| formula | space group | method | result |
|---|---|---|---|
| Cs₂HgPdCl₆ | #139 | r2SCAN and r2SCAN+rVV10 | electronic permittivity 4.84; ionic permittivity 3.65; refractive index 2.20; birefringence 0.275; reflectance below the gap 0.141; electronic polarisability 38.7 Å³ per formula unit |
| NaPrO₂ | #141 | HSE06 hybrid DFT | electronic permittivity 3.47; refractive index 1.86; birefringence 0.011; reflectance below the gap 0.091; electronic polarisability 6.87 Å³ per formula unit |
| Sr₅CaS₆ | #12 | HSE06 hybrid DFT | electronic permittivity 4.23; refractive index 2.06; birefringence 0.001; reflectance below the gap 0.120; electronic polarisability 39.4 Å³ per formula unit |
| BiMoF₆ | #148 | HSE06 hybrid DFT | electronic permittivity 2.66; refractive index 1.63; birefringence 0.048; reflectance below the gap 0.058; electronic polarisability 11.0 Å³ per formula unit |
| InCrTeO₆ | #163 | HSE06 hybrid DFT | electronic permittivity 4.13; refractive index 2.03; birefringence 0.170; reflectance below the gap 0.116; electronic polarisability 12.6 Å³ per formula unit |
| Rb₃MnF₇ | #127 | HSE06 hybrid DFT | electronic permittivity 2.21; refractive index 1.49; birefringence 0.014; reflectance below the gap 0.038; electronic polarisability 12.8 Å³ per formula unit |
| La3NiInS7 | P63 | HSE06 hybrid DFT | electronic permittivity 6.31; refractive index 2.51; birefringence 0.049; reflectance below the gap 0.185; electronic polarisability 43.2 Å³ per formula unit |
| Ba₃Ta₂O₈ | #166 | HSE06 hybrid DFT | electronic permittivity 3.32; refractive index 1.82; birefringence 0.033; reflectance below the gap 0.085; electronic polarisability 23.7 Å³ per formula unit |
| ScSbO₄ | #65 | HSE06 hybrid DFT | electronic permittivity 3.90; refractive index 1.97; birefringence 0.183; reflectance below the gap 0.107; electronic polarisability 8.35 Å³ per formula unit |
| Ba₃Pb₂(BO₃)₃Br | #20 | HSE06 hybrid DFT | electronic permittivity 3.55; refractive index 1.88; birefringence 0.012; reflectance below the gap 0.094; electronic polarisability 33.4 Å³ per formula unit |
| Na2Co(SeO4)2·2H2O | P-1 | r2SCAN+U and HSE06 | electronic permittivity 2.65; ionic permittivity 4.51; refractive index 1.63; birefringence 0.055; reflectance below the gap 0.057; electronic polarisability 17.3 Å³ per formula unit |
| BaAsS₃ | #14 | HSE06 hybrid DFT | electronic permittivity 4.73; refractive index 2.17; birefringence 0.043; reflectance below the gap 0.137; electronic polarisability 18.0 Å³ per formula unit |
| Y₄N₂Te₂Se | #12 | r2SCAN meta-GGA | electronic permittivity 8.20; ionic permittivity 17.4; refractive index 2.86; birefringence 0.342; reflectance below the gap 0.233; electronic polarisability 36.8 Å³ per formula unit |
| BaCu2GeSeS3 | P1 | HSE06 hybrid DFT | electronic permittivity 5.56; refractive index 2.36; birefringence 0.168; reflectance below the gap 0.163; electronic polarisability 27.4 Å³ per formula unit |
| Ag₄MnSb₂S₆ | #14 | HSE06 hybrid DFT | electronic permittivity 7.77; refractive index 2.79; birefringence 0.045; reflectance below the gap 0.223; electronic polarisability 46.7 Å³ per formula unit |
| Ca₂MgMoN₄ | #31 | HSE06 hybrid DFT | electronic permittivity 4.71; refractive index 2.17; birefringence 0.072; reflectance below the gap 0.136; electronic polarisability 16.2 Å³ per formula unit |
| Cd₃BeS₄ | #215 | r2SCAN meta-GGA | electronic permittivity 5.42; ionic permittivity 3.58; refractive index 2.33; birefringence 0.000; reflectance below the gap 0.159; electronic polarisability 25.2 Å³ per formula unit |
| AlPS₄ | #112 | HSE06 hybrid DFT | electronic permittivity 4.02; refractive index 2.00; birefringence 0.050; reflectance below the gap 0.112; electronic polarisability 17.3 Å³ per formula unit |
| Lu₂TiO₅ | #15 | HSE06 hybrid DFT | electronic permittivity 4.28; refractive index 2.07; birefringence 0.082; reflectance below the gap 0.121; electronic polarisability 12.5 Å³ per formula unit |
| Li₅SbO₅ | #12 | r2SCAN meta-GGA | electronic permittivity 3.04; ionic permittivity 7.88; refractive index 1.74; birefringence 0.038; reflectance below the gap 0.074; electronic polarisability 10.3 Å³ per formula unit |
| Cs₂UO₄ | #139 | r2SCAN meta-GGA | electronic permittivity 3.80; ionic permittivity 8.15; refractive index 1.95; birefringence 0.205; reflectance below the gap 0.104; electronic polarisability 16.7 Å³ per formula unit |
| Cs₃PdH₅ | #127 | HSE06 hybrid DFT | electronic permittivity 3.13; refractive index 1.77; birefringence 0.051; reflectance below the gap 0.077; electronic polarisability 20.7 Å³ per formula unit |
| orthorhombic Y₂W₃O₁₂ | - | r2SCAN meta-GGA | electronic permittivity 2.65; ionic permittivity 3.48; refractive index 1.63; birefringence 0.020; reflectance below the gap 0.057; electronic polarisability 30.4 Å³ per formula unit |
| La₂O₂(O₂) | #12 | r2SCAN meta-GGA | electronic permittivity 4.18; ionic permittivity 11.8; refractive index 2.04; birefringence 0.094; reflectance below the gap 0.118; electronic polarisability 11.2 Å³ per formula unit |
| MgSc₂Te₄ | #227 | HSE06 hybrid DFT | electronic permittivity 7.60; refractive index 2.76; birefringence 0.000; reflectance below the gap 0.219; electronic polarisability 35.9 Å³ per formula unit |
| Sr4Fe2WMoO12 | P-1 | r2SCAN+U and PBEsol+U | electronic permittivity 8.12; ionic permittivity 28.2; refractive index 2.85; birefringence 0.402; reflectance below the gap 0.231; electronic polarisability 41.8 Å³ per formula unit |
| NaZnAs | #129 | HSE06 hybrid DFT | electronic permittivity 8.93; refractive index 2.99; birefringence 0.493; reflectance below the gap 0.249; electronic polarisability 10.5 Å³ per formula unit |
| Ag₂SnF₆ | #136 | HSE06 hybrid DFT | electronic permittivity 2.29; refractive index 1.51; birefringence 0.019; reflectance below the gap 0.042; electronic polarisability 10.6 Å³ per formula unit |
| KSmTe₂ | #166 | r2SCAN and r2SCAN+rVV10 | electronic permittivity 6.09; ionic permittivity 6.45; refractive index 2.47; birefringence 0.419; reflectance below the gap 0.179; electronic polarisability 21.6 Å³ per formula unit |
| Rb₂SrCr₂O₈ | #166 | HSE06 hybrid DFT | electronic permittivity 2.96; refractive index 1.72; birefringence 0.059; reflectance below the gap 0.070; electronic polarisability 19.6 Å³ per formula unit |
| AgTaWO₆ | #146 | r2SCAN meta-GGA | electronic permittivity 5.71; ionic permittivity 53.5; refractive index 2.39; birefringence 0.095; reflectance below the gap 0.168; electronic polarisability 16.9 Å³ per formula unit |
| CaMnB₂O₅ | #14 | r2SCAN+U and HSE06 | electronic permittivity 2.96; ionic permittivity 6.21; refractive index 1.72; birefringence 0.048; reflectance below the gap 0.070; electronic polarisability 9.23 Å³ per formula unit |